Calculated properties

Task: estimate the HSE06 on r²SCAN geometries result for an O atom (bonded to 1 In and 2 Ga; 3.27 Å from the defect) at an O vacancy holding one H (charge -1; as H on metal; the missing O was bonded to 2 In and 1 Zn; nearest metals In at 1.8 Å, In at 1.8 Å, Zn at 2.0 Å, Ga at 3.0 Å and Ga at 3.4 Å) in amorphous InGaZnO4 cooled from the melt at 3 K/ps (remark: such values missed their lab check; a learned potential made the glass; metals trap two of the electrons, and in HSE06 such forms are almost never as stable as charge +1).
Answer: nuclear quadrupole coupling constant C_Q of ¹⁷O 5.44 MHz